Computed values

With HSE06 on r²SCAN+rVV10 geometries, we obtain for a slab model of the monoclinic ZrO2 (001) surface (P21/c, free-standing, 6 cation layers) (1 O_ads (peroxide)/27 Å² on each face) (remark: this method missed its lab check; the k-mesh can miss a band edge) an ionisation energy from the bulk band edge (mean of both faces) of 8.29 eV.
Calculations on wz-AlN with a cation-site Sc concentration of 8.33% ((0001) film, equibiaxial strain -1%, one SQS realization, cell contents Al44Sc4N48) with r2SCAN meta-GGA (remark: the same calculation in r2SCAN+rVV10 missed its lab check) yield a thickness coupling coefficient kt² of 6.6 %.